| Compound | System | Theory | Remark | Result |
|---|---|---|---|---|
| clean (0001) facet of Ru | reaction nPrCOOH → C4H7O2* + H* (by O-H scission; nPrCOOH = butanoic acid), 1.01 nm² cell | r2SCAN+rVV10 | not checked against measurements | reaction energy to the adsorbed products relative to the separated reactants (annealed surface) -2.39 eV |
| cleavage of CO₂* into CO* and O* on Mo(110) with 10.7 CO per nm² preadsorbed | 1.12 nm² cell | r2SCAN+rVV10//rev-vdW-DF2 | not checked against measurements | reaction energy with each species adsorbed separately -1.36 eV |
| amorphous SiO2 with 4.1 OH per nm² | reaction C6H4N3* + H2O → benzotriazole + OH* at a full inhibitor layer of benzotriazole (bound by benzotriazole + OH* → C6H4N3* + H2O; 2.1 per nm²), 1.45 nm² cell | rev-vdW-DF2//r2SCAN+rVV10 | r2SCAN+rVV10 missed its lab check on layers' densities and losses; one patch of a glass that a learned potential made; the slab has a lower form | reaction energy before product desorption, relative to the separated reactants -0.92 eV; reaction energy from the separated reactants to the separated products -0.22 eV; E_des of the gaseous product 0.70 eV |
| the reaction Ir(CH2CHCH2)* + O* → Ir(CH2CHCH)* + OH* on Ir(111) | - | r2SCAN+rVV10//rev-vdW-DF2 | this method puts whole depositions too far uphill | reaction energy with each species adsorbed separately 0.49 eV |